crystal; theory; remark; result
interface between amorphous B0.6Dy0.4O0.91N0.39 and 4H-SiC; r2SCAN with hybrid band edges; "a learned potential made the glass; 4f levels left out"; hole barrier height 1.685 eV
interface between amorphous Sc0.8La0.2O1.5 and GaN; r2SCAN with hybrid band edges; "a learned potential made the glass; this method failed a lab check: barrier for electrons"; electron barrier height 1.60 eV
crystalline Ta3AlC4 in contact with amorphous HfO2, with 7 O/nm² at the interface; r2SCAN; "a learned potential made the glass; this method failed its lab check"; WF_eff 3.832 eV
WSe2 on GaSe; r2SCAN+rVV10 with HSE06 band edges; this method failed a lab check: barrier for holes; valence band offset of GaSe with respect to WSe2 -1.095 eV